Calculated properties

[HSE06 on r2SCAN geometries] amorphous In-Ga oxide (In:Ga = 1:5), Ga atom (bonded to 4 O at 1.83 to 1.88 Å), defect-free, quenched sample 7 (remark: such values missed their lab check; a learned potential made the glass; the sign means little, as η is near 1): NQCC C_Q for Ga-71 = -7.8 MHz
[HSE06 on r2SCAN geometries] amorphous In-Ga-Zn oxide (In:Ga:Zn = 1:4:1), Ga atom (bonded to 5 O; 3.09 Å from the defect) at interstitial H (charge -1; as H on metal; nearest metals In at 1.8 Å, In at 3.0 Å, Ga at 3.1 Å, Ga at 3.2 Å and Ga at 3.2 Å) (remark: such values missed their lab check; a learned potential made the glass; usually not the lowest form at this charge; includes a lasting rearrangement of the glass): NQCC C_Q for Ga-71 = -19.9 MHz